Q: What does HSE give for the point defect Ag_{Ga} in ZnGaInO4 in P2/m, monoclinic (Ga and Zn ordered in rows, charge -1, spin 1/2, about Cs symmetry, nucleus: Ag with 5 O at 2.09 to 2.23 Å, part of the defect and with the most spin) (remark: transition-metal guests' couplings missed their lab check; the orbital term is left out, and may be large)?
A: The isotropic component of the silver-107 hyperfine tensor is 88.2 MHz and the silver-107 anisotropic hyperfine interaction parameter b (with A∥ = a + 2b) is -36.2 MHz.